[PBEsol] YZnNiGe₂ (I4̄m2), (100)-oriented surface, 8.0 Å film: surface energy = 1.45 J/m^2